Calculated properties

Cu$_2$Al$_5$, (101) thin film, approximately 8 Å thick, with Ni on the outermost Cu sites / DFT (PBEsol) / electron work function 4.3 eV